Simulation summary

Compound; Space group; Functional; Total magnetic moment per atom [μB per atom]
CrNbO4; Cmmm, orthorhombic; r²SCAN+rVV10; 0.0
LiVBr3; R-3c, rhombohedral; PBE; 0.6